Simulation summary

Compound; Symmetry; Case; Functional; Remark; Surface energy [J/m²]
(10-1)-oriented Fr3RaPt2PbSb3 surface; Pm; -; r2SCAN+rVV10; may be polar; 0.3
(101)-oriented Fe2GaAl surface; Pmmm; -; r2SCAN; -; 1.5
(010)-oriented Fe5Ir7 surface; Cmmm; -; r2SCAN; -; 2.8
(10-12)-oriented Sr3Ca3Al4Te2O18 surface; P321; -; r2SCAN; -; 1.4
(0001)-oriented ScCr6IrTe12 surface; P-31m; -; r2SCAN; -; 0.4
(11-22)-oriented Ti3Mn2Si3 surface; P63/mcm; -; r2SCAN; -; 2.0
Ba3Ir2O9; R-3m; (0001) surface; r2SCAN; -; 0.4
(010)-oriented Cs12P4O3Se5S8 surface; P1; -; r2SCAN; -; 0.2
Co3Ni3C; P31m; (2-1-12) surface; PBEsol; -; 2.5
CsAuGeS4; P42/mnm; (001) surface; r2SCAN; may be polar; 0.3
(211)-oriented PbNiO3 surface; Fd-3m; -; r2SCAN; -; 0.0
(10-11)-oriented KNbTe2 surface; R-3m; -; r2SCAN; perhaps lowered by a distortion; 0.2